SiH2Cl2* → SiH2Cl* + Cl* on the Si-terminated tetragonal WSi2(112) surface | rev-vdW-DF2 (remark: this method missed its lab check) | reaction barrier measured from the adsorbed reactant: 0.48 eV | TS energy vs. gas-phase reactant: 0.10 eV
CHCCHCHCC(ads) → CCCHCHCC(ads) + H(ads) on the Mo(111) surface | optB88-vdW//rev-vdW-DF2 (remark: the same calculation in rev-vdW-DF2 missed its lab check) | reaction barrier measured from the adsorbed reactant: 0.58 eV
SiHI(ads) → SiH(ads) + I(ads) on NiSi(010) (Ni/Si termination, b < a < c) | rev-vdW-DF2 (remark: this method missed its lab check) | reaction barrier measured from the adsorbed reactant: 0.17 eV
CCHCHCHC(C)CHC(ads) → CCHC(C)CHCCHC(ads) + H(ads) on the Ru(10-11) surface | r²SCAN+rVV10//rev-vdW-DF2 (remark: the same calculation in rev-vdW-DF2 missed its lab check) | reaction barrier measured from the adsorbed reactant: 0.88 eV
elementary step CH2NH2* + * → CHNH2* + H* on Al3Ti(110) with Al termination | r²SCAN+rVV10//rev-vdW-DF2 (remark: the same calculation in rev-vdW-DF2 missed its lab check) | reaction barrier measured from the adsorbed reactant: 1.06 eV
CHCH2CHC(ads) → CCH2CHC(ads) + H(ads) on the Rh(211) surface | r²SCAN+rVV10//rev-vdW-DF2 (remark: the same calculation in rev-vdW-DF2 missed its lab check; the slab's lower magnetic state isn't used) | reaction barrier measured from the adsorbed reactant: 0.44 eV
the reaction Ir(hfac)* → Ir(CF3C(O)CC(CF3)O)* + H* on Ir(211), hfac: hexafluoroacetylacetonate | optB88-vdW//rev-vdW-DF2 (remark: the same calculation in rev-vdW-DF2 missed its lab check) | reaction barrier measured from the adsorbed reactant: 0.69 eV
bond-breaking step that turns adsorbed SiF2N(CH3)2 into adsorbed SiFN(CH3)2 plus fluorine adatom on Co/Si-terminated CoSi(100) | r²SCAN+rVV10//rev-vdW-DF2 (remark: the same calculation in rev-vdW-DF2 missed its lab check; the slab's lower magnetic state isn't used) | reaction barrier measured from the adsorbed reactant: 1.09 eV
reaction Sc(Cp)* → Sc* + (Cp)* on Al/Sc-terminated Al3Sc(111) | optB88-vdW//rev-vdW-DF2 (remark: the same calculation in rev-vdW-DF2 missed its lab check; a much lower path may exist; DFT didn't follow the whole path) | reaction barrier measured from the adsorbed reactant: 1.84 eV
NH_ads → H_ads + N_ads on Al3Ta(110), Al-terminated | r²SCAN+rVV10//rev-vdW-DF2 (remark: the same calculation in rev-vdW-DF2 missed its lab check) | reaction barrier measured from the adsorbed reactant: 1.82 eV
reaction Hf(N(CH3)2)2* → Hf(CH3NCH2)(N(CH3)2)* + H* on Si-terminated HfSi(210) (axes b < c < a) | r²SCAN+rVV10//rev-vdW-DF2 (remark: the same calculation in rev-vdW-DF2 missed its lab check; the barrier may be too low, as DFT didn't follow the whole path) | reaction barrier measured from the adsorbed reactant: 0.69 eV
BHCl(ads) → BCl(ads) + H(ads) on the Ni(111) surface | RPBE//rev-vdW-DF2 | reaction barrier measured from the adsorbed reactant: 0.07 eV